Simulation summary

Calculations on Ge3Si3N8 (space group R3) with PET-OMAD-S (machine-learned potential) yield a softest optical mode frequency at q = 0 (negative if unstable) of 164.3 1/cm.

With SevenNet-l3i5+D3(BJ) (machine-learned potential), we obtain for Ge₂CO₂ (space group I4̄m2) (under biaxial strain of +1% in the (001) plane, other dimensions fixed) (remark: doubtful: it relaxed to a cell whose proportions differ from the given one's by over 8%) a softest optical mode frequency at q = 0 (negative if unstable) of 145.2 1/cm.

Calculations on CsInHf₂O₆ (space group P4/mmm) (at p = 3 GPa) with MACE-MPA-0 (machine-learned potential) yield a softest optical mode frequency at q = 0 (negative if unstable) of -112.7 1/cm.

With PW91, we obtain for Al₂NP (space group P3m1) (remark: doubtful: the k-mesh, or the interpolation on it, may be too coarse) a softest optical mode frequency at q = 0 (negative if unstable) of 147.6 1/cm.

Calculations on BaAl₄ (space group I4/mmm) (biaxially strained by +3% in the (001) plane) with PET-MAD-S 1.6 (machine-learned potential) yield a softest optical mode frequency at q = 0 (negative if unstable) of 93.41 1/cm.

With GGA-PBEsol, we obtain for YScAl2N4 (space group C2/m) a softest optical mode frequency at q = 0 (negative if unstable) of 187.7 1/cm, an orientationally averaged electronic relative permittivity ε_r,∞ of 8.180 and a static refractive index n(0) averaged over directions of 2.860.

Calculations on HgF₂ (space group Fm3̄m) (at p = 10 GPa) with PBE+D3(BJ) yield a softest optical mode frequency at q = 0 (negative if unstable) of 230.9 1/cm.

With MACE-MPA-0 (machine-learned potential), we obtain for Zr₅CN₄ (space group I4/m) a softest optical mode frequency at q = 0 (negative if unstable) of 144.2 1/cm.